Calculated properties

## Bi3InS6 in Cm, Si_Bi center (site 3 of 3), substitution level 1/9
rVV10 results
remark: doubtful
net μ_spin per cell: 0.375 Bohr magnetons
highest spin moment of any atom: 0.040 Bohr magnetons

## InAl4N2P3 in R3m
HSE12s+SOC results
calculated direct gap Eg,dir: 0.584 eV

## KCaBiI6(11-20) surface in P312, 3.9 Å slab
DFT (PBEsol) results
E_vac − E_CBM: 4.1 eV

## WPdAu3 in Cm
PBEsol+DMFT results
long-time d-shell moment in the paramagnet (maximum over sites): 0.026 Bohr magnetons
max. instantaneous d moment: 0.752 Bohr magnetons
quasiparticle mass renormalisation: 1.006

## TiGeO4 in C2/m, (100) surface, 14.0 Å film
MACE-MPA-0 (machine-learned potential) results
E_surf: 1.0 J m-2

## InGa7Se4S4 in Pm
HSE06+D3(BJ) results
calculated maximum gap around the Fermi energy: 2.012 eV
calculated energy gap between occupied and unoccupied states: 2.012 eV

## MgTi2Rh3 in P4/mmm, Pd_Rh center (next to 4 Mg, 6 Rh and 4 Ti), substitution level 1/12
r2SCAN meta-GGA results
a: 3.114 Å
lattice constant c: 9.231 Å
doped-site bond distance d_avg, averaged over the 14 nearest neighbours: 2.881 Å
volumetric strain based on volume per atom: 0.506 %

## RuSi7Ge8 in P-4m2, distant pair
B1WC results
calculated maximum gap around the Fermi energy: 0.669 eV
calculated energy gap between occupied and unoccupied states: 0.669 eV

## BaSrZnAl in R3m
optB88-vdW results
density of states within about 0.4 eV of the Fermi energy: 0.972 states/eV per atom

## ilmenite cadmium metastannate, Sb_Sn center, substitution level 1/8
HSE06 hybrid DFT results
calculated maximum gap around the Fermi energy: 2.453 eV
calculated energy gap between occupied and unoccupied states: 0.000 eV
experiment: undoped CdSnO3 (ilmenite, R-3): band gap = 3.07 eV

## BaMg6Ga4 in P-6m2, neutral Va_Ga center (9-fold site), 33-site supercell
HSE06 hybrid DFT results
density of states within about 0.4 eV of the Fermi energy: 0.304 states/eV per atom

## Ca2Ag3In2(100) surface in C2/m, 10.2 Å slab
DFT (PBEsol) results
remark: doubtful: this method may have relaxed the cell to another structure than the given one
workfunction: 3.2 eV

## Ag3Sn in P63/mmc, neutral Sn_Ag center, 24-site supercell
r2SCAN meta-GGA results
density of states within about 0.4 eV of the Fermi energy: 0.262 states/eV per atom

## Rh5Sn in Cmmm, neutral Va_Rh center (site 1 of 3), supercell of 36 atoms, under rhodium-rich conditions
MACE-MPA-0 (machine-learned potential) results
defect formation energy: 0.8 eV

## zirconium trisulfide in P21/m, sheet, layer count 1
HSE06+D3 results
calculated direct gap Eg,dir: 2.042 eV
experiment: bulk ZrS3 (ZrSe3 type, P21/m): smallest direct gap = 2.57 eV (single crystal, E perpendicular to b, optical absorption)

## Ca3MgS4 in Cmmm
HSE06 hybrid DFT results
calculated energy band gap: 3.6 eV